Computed values

Crystal  Space group  Case  experiment  Theory  Remark  Result
C₁₆H₁₂N₈Te₂  P1̄  -  -  rVV10  doubtful  electron effective mass 4.24 m_0
Mg₂HfAu₂Ga₂  R3̄m  -  -  PBEsol  -  E_form -0.46 eV per atom
C₁₄H₁₈Ag₂Cl₄N₂  C2/m  -  -  r2SCAN+D3(BJ)  -  E_form -0.19 eV per atom
Pd5Ag2Te  I4mm  -2.4% uniaxial strain along [001]  -  HISS  -  theoretical electronic band gap 0.00 eV
A15 Ta3Au  Pm-3n  -  a = 5.222 Å (Cr3Si type)  r2SCAN  -  cell parameter a 5.216 angstrom; calculated density 17.32 g/cc; avg. NN distance rNN 2.685 angstrom; shortest Ta–neighbor distance in the first coordination shell 2.608 angstrom; longest Ta bond length in the first coordination shell 3.194 angstrom
Sn2HfGe3Se12  P1  -  -  r2SCAN  -  volume per atom 29.8 Å^3/atom
Ca2RhAlO6  C2/m  -  -  r2SCAN  -  average distance from the Rh site to its 6 nearest neighbors 1.952 angstrom
N  C2/m  at 2 GPa  N2 (solid) at ambient pressure: density 1.026 g/cm³ (solid nitrogen, cryogenic)  HSE06+D3  -  unit-cell parameter b 4.541 angstrom; lattice constant c 3.377 angstrom; calculated density 1.389 g/cc; avg. NN distance rNN 1.101 angstrom; shortest N–neighbor distance in the first coordination shell 1.101 angstrom; longest N bond length in the first coordination shell 1.101 angstrom